a free-standing (001) film of 2 cation layers cut from polar orthorhombic (Pca21) HfO2, polar axis c, with 2 H2O taken up on each face per 26 Å² cell, faces named by its polarization as cut by r2SCAN+rVV10 (remark: not checked against measurements; the film left that phase as it relaxed, and what it became depends on the search) => excess stress per face along the cell's 5.01 Å edge (positive if tensile) -2.08 N/m, excess stress per face perpendicular to the cell's 5.01 Å edge (positive if tensile) -2.51 N/m, magnitude of the shear excess stress per face along the cell's 5.01 Å edge 0.01 N/m